Calculated properties

monoclinic KNa3Au2As2 [Pm, No. 6] / r²SCAN / nearest neighbours (Au–As): 2.50 Å / nearest neighbours (Na–As): 2.98 Å / nearest neighbours (K–As): 3.17 Å
orthorhombic La3Sb2S [Immm, No. 71] / r2SCAN+rVV10 / nearest neighbours (La–S): 3.06 Å / nearest neighbours (La–Sb): 3.18 Å
YbAcS3 [Cmcm] / r²SCAN / nearest neighbours (Yb–S): 2.62 Å / nearest neighbours (Ac–S): 2.96 Å
orthorhombic CsScUS5 [Cmcm, No. 63] / r2SCAN+rVV10 / nearest neighbours (S–S): 2.09 Å / nearest neighbours (Sc–S): 2.57 Å / nearest neighbours (U–S): 2.76 Å / nearest neighbours (Cs–S): 3.49 Å
orthorhombic Hf4PtGa3 [Pmm2, No. 25] / r²SCAN / nearest neighbours (Ga–Ga): 2.52 Å / nearest neighbours (Pt–Ga): 2.63 Å / nearest neighbours (Hf–Pt): 2.70 Å / nearest neighbours (Hf–Ga): 2.74 Å
tetragonal BaCu4TiO(PO4)4 [P42_12, No. 90] / r2SCAN+U / nearest neighbours (P–O): 1.53 Å / nearest neighbours (Ti–O): 1.71 Å / nearest neighbours (Cu–O): 1.92 Å / nearest neighbours (Ba–O): 2.74 Å
monoclinic ZrTiCo2Sb2 [Pm, No. 6] / r²SCAN / nearest neighbours (Co–Sb): 2.51 Å / nearest neighbours (Ti–Co): 2.51 Å / nearest neighbours (Zr–Co): 2.57 Å
monoclinic V3O5F [P2_1, No. 4] / r2SCAN+U / nearest neighbours (V–O): 1.73 Å / nearest neighbours (V–F): 2.05 Å